Computed values

crystal	space group	system	method	result
V2AlC	P63/mmc	Co on C's site	r²SCAN	μ(Co) 0.0 μB; relaxation volume ΔV_rel 11.9 Å^3; d_min(Co-V) 2.06 angstrom
Ru	No. 225	Co substituting for Ru at the (111) coherent twin boundary	r²SCAN	magnetic moment of the cobalt atom on the lattice site closest to the fault 1.63 μB; magnetic moment of Co far from the fault 1.73 μB
Si2Ti	No. 70	Co incorporated on the Si sublattice (Co_Si)	PBEsol on r²SCAN geometries	μ(Co) 0.68 μB
Si3Ti5	No. 193	interstitial Co diffusion	r²SCAN	magnetic moment of Co in the lowest-energy state 0.0 μB; ground-state relaxation volume 9.7 Å^3; d_min(Co-Ti) in the lowest-energy configuration 2.14 angstrom